{"formula": "magnesium telluride", "sg": "Fm3̄m", "xc": "HSE06+BSE", "refractive index at λ = 589 nm from the Bethe–Salpeter equation": 3.462}
{"formula": "Cs₂CaCl₂I₂", "sg": "I4/mmm", "xc": "HSE06+BSE", "refractive index at λ = 589 nm from the Bethe–Salpeter equation": 1.925}